Computed values

r2SCAN with semicore states gives an O atom (bonded to 1 In, 1 Ga and 2 Zn at 1.90 to 2.22 Å) in low-density amorphous structure of InGaZnO4 at 4.75 grams per cubic centimetre (defect-free, quenched sample 3) (remark: such values missed their lab check; a learned potential made the glass) a quadrupole coupling C_Q of ¹⁷O of 1.99 MHz.
DFT-r2SCAN predicts that an O atom (bonded to 1 In and 2 Ga at 1.84 to 2.12 Å) in amorphous In-Ga-O with In:Ga = 1:1 (defect-free, quenched sample 1) (remark: such values missed their lab check; a learned potential made the glass) has a quadrupole coupling C_Q of ¹⁷O of 3.70 MHz and a field-gradient asymmetry η of 0.33.
DFT-r2SCAN predicts that an O atom (bonded to 3 In and 1 Zn; 3.09 Å from the defect) at interstitial H (charge -1; as H on metal; nearest metals Zn at 1.6 Å, Zn at 1.7 Å, Ga at 3.1 Å, In at 3.3 Å and In at 3.3 Å) in amorphous In-Ga-Zn-O (In:Ga:Zn = 3:1:2) (remark: such values missed their lab check; a learned potential made the glass; usually not the lowest form at this charge) has a quadrupole coupling C_Q of ¹⁷O of -1.41 MHz and a field-gradient asymmetry η of 0.41.
HSE06 on r2SCAN geometries gives an O atom (bonded to 3 In and 1 Ga; 3.83 Å from the defect) at an O vacancy holding two H (charge +2; as one H on metal and a hydroxyl; the missing O was bonded to 4 In; nearest metals In at 2.1 Å, In at 2.3 Å, In at 2.6 Å, In at 2.6 Å and In at 3.3 Å) in amorphous In-Ga-Zn-O (In:Ga:Zn = 4:2:3) (remark: such values missed their lab check; a learned potential made the glass) a quadrupole coupling C_Q of ¹⁷O of -2.45 MHz.
DFT-r2SCAN predicts that an O atom (bonded to 2 In and 2 Zn; 2.63 Å from the defect) at an O vacancy (charge 0; the missing O was bonded to 4 In; nearest metals In at 1.9 Å, In at 2.1 Å, In at 2.2 Å, In at 2.4 Å and Zn at 3.5 Å) in amorphous In-Zn oxide (In:Zn = 1:1) (remark: such values missed their lab check; a learned potential made the glass; it may ionize in a larger cell) has a quadrupole coupling C_Q of ¹⁷O of -2.72 MHz and a field-gradient asymmetry η of 0.74.
DFT-r2SCAN gives an O atom (bonded to 3 In; 3.86 Å from the defect) at an O vacancy holding one H (charge +1; as H on metal; the missing O was bonded to 3 In and 1 Zn; nearest metals In at 2.1 Å, In at 2.2 Å, Zn at 2.4 Å, In at 2.8 Å and In at 3.4 Å) in amorphous In-Ga-Zn-O (In:Ga:Zn = 10:1:1) (remark: such values missed their lab check; a learned potential made the glass; the sign means little, as η is near 1) a quadrupole coupling C_Q of ¹⁷O of -4.53 MHz and a field-gradient asymmetry η of 0.97.
HSE06 on r2SCAN geometries gives an O atom (bonded to 2 In, 1 Ga and 1 Zn; 2.63 Å from the defect) at an O vacancy (charge 0; the missing O was bonded to 2 In and 2 Zn; nearest metals Zn at 1.6 Å, Zn at 1.9 Å, In at 2.1 Å, In at 2.5 Å and Ga at 3.4 Å) in amorphous In-Ga-Zn-O (In:Ga:Zn = 2:1:1) (remark: such values missed their lab check; a learned potential made the glass) a quadrupole coupling C_Q of ¹⁷O of -1.79 MHz.
LAK on r2SCAN geometries gives an O atom (of a hydroxyl; neighbours Ga at 2.07 Å (which has 5 O), In at 2.23 Å (6 O), In at 2.25 Å (5 O); H at 0.978 Å; 0.98 Å from the defect) at interstitial H (charge +1; as a hydroxyl; nearest metals Ga at 2.5 Å, In at 2.7 Å, Zn at 2.7 Å, In at 2.9 Å and Ga at 2.9 Å) in amorphous In-Ga-Zn oxide (In:Ga:Zn = 1:2:1) (remark: such values missed their lab check; a learned potential made the glass) a quadrupole coupling C_Q of ¹⁷O of -6.18 MHz and a field-gradient asymmetry η of 0.26.